NaKRbSb (P-3m1), As_Sb, site fraction 1/8 by GGA-PBEsol → energy of substitution 0.37 eV